Formula; Space group; Method; Remark; Formation energy [eV atom⁻¹]
CdHgSSe; I-4m2; PBEsol+D3; doubtful: it includes the strain energy of another functional's geometry; -0.40
CaAlSbS; R3m; RPA@r²SCAN; -; -1.20